According to DFT-HSE06, Si on Pb's site in tetragonal PbTiO3 (space group P4mm) (remark: a lower state may be missing; the host's gap is unsure) has a (0/+1) thermodynamic transition level below the conduction band edge of 0.26 eV. According to DFT-HSE06, self-trapped holes (a peroxide at charge +2) in amorphous Ga-Zn oxide (Ga:Zn = 1:5) (localized within a few Å of a VBM O site, initial d(O–Zn) = 1.90, 1.98, 1.98, 2.01 Å) (remark: a learned potential made the glass; not checked against measurements, and a related check on crystals missed; a single hole may be bound too weakly; one site in one model; includes a lasting rearrangement of the glass) has a (+1/+2) thermodynamic transition level below the conduction band edge of 1.21 eV, a (0/+1) thermodynamic transition level below the conduction band edge of 2.23 eV, a (+1/+2) thermodynamic transition level above the valence band edge of 1.33 eV and a (0/+1) thermodynamic transition level above the valence band edge of 0.31 eV. At the DFT-HSE06 level, V_O in a-Al-Sn-Zn-O (Al:Sn:Zn = 1:2:4) (avg. over sites) (remark: a learned potential made the glass; not checked against measurements; the RPA puts such levels lower in energy) shows a (0/+2) thermodynamic transition level below the conduction band edge of 0.29 eV, an EC − ε(+2/0) after any downhill hop in each charge state of 0.16 eV and a trap depth of ε(+2/0) below the CBM, no hop between the two charge states of 0.36 eV. According to DD-PBE0, O at an interstitial site in a-Ga2O3 (at a site where it sits at charge 0 as a peroxide ion, one O bonded to Ga at 1.93 and 1.95 Å, the other O to Ga at 1.93 Å) (remark: a learned potential made the glass; not checked against measurements, and a related check on crystals missed; a single hole may be bound too weakly; one site in one model; includes a lasting rearrangement of the glass) has a (-1/0) thermodynamic transition level below the conduction band edge of 1.84 eV, a (-2/-1) thermodynamic transition level below the conduction band edge of 2.50 eV and a (-2/-1) thermodynamic transition level above the valence band edge of 2.47 eV. At the DFT-r2SCAN level, O-site vacancy in 1:2 In:Zn amorphous oxide (cation atomic ratio) (simulation cell of 156 atoms, sample ID 5) (remark: a learned potential made the glass; not checked against measurements; the RPA puts such levels lower in energy; the neutral vacancy may ionise in a larger cell) shows an energy separation EC − ET for the +2/0 transition between the lowest-energy sites of the two charge states of -0.52 eV. At the HSE06 (relaxed in HSE06) level, the F_O defect in a-Ga-Zn-O (Ga/Zn = 2/1) (at the oxygen site bound to gallium at 1.82 and 1.95 Å and to zinc at 1.98 Å before defect formation) (remark: a learned potential made the glass; not checked against measurements; one site in one model; includes a lasting rearrangement of the glass) shows a (-1/+1) thermodynamic transition level below the conduction band edge of -0.12 eV. At the DFT-HSE06 level, Hf on N's site in free-standing monolayer h-BN (remark: the conduction band edge is a weakly bound state; such values missed their lab check) shows a (+1/+2) thermodynamic transition level below the conduction band edge of 6.81 eV. According to DD-RSH-CAM, Cl(O) in ferroelectric LiNbO3 (space group R3c, no. 161) (remark: this method missed its lab check) has a (0/+1) thermodynamic transition level below the conduction band edge of 1.03 eV. At the HISS level, interstitial H in amorphous In2O3 (in cells of 150 atoms) (sample-averaged) (remark: a learned potential made the glass; not checked against measurements) shows a thermodynamic transition level (+1/-1) below EC (most favorable site per charge state, only hydride configurations at q = -1) of -1.13 eV. At the DFT-r2SCAN level, interstitial molecular O2 in amorphous indium zinc oxide (In:Zn = 2:1) (site bordering a void, where at charge 0 it is a triplet O2 molecule bonded to Zn (O–Zn 2.45 Å) and to In (O–In 2.59 Å)) (remark: a learned potential made the glass; not checked against measurements, and a related check on crystals missed; one site in one model; includes a lasting rearrangement of the glass; in a larger cell the conduction band may take its electrons) shows a (-2/-1) thermodynamic transition level below the conduction band edge of -0.20 eV. According to HSE06 (relaxed in HSE06), amorphous gallium zinc oxide (Ga:Zn = 5:1 in atomic ratio) with interstitial oxygen (where the defect of charge 0 is a peroxide species, each O coordinated to Ga and Zn, the first at 1.98 and 2.02 Å, the second at 1.89 and 2.06 Å, respectively) (remark: a learned potential made the glass; not checked against measurements, and a related check on crystals missed; one site in one model; includes a lasting rearrangement of the glass) has a (-1/0) thermodynamic transition level below the conduction band edge of 1.17 eV, a (-2/0) thermodynamic transition level above the valence band edge of 1.82 eV and a (-1/0) thermodynamic transition level above the valence band edge of 2.24 eV.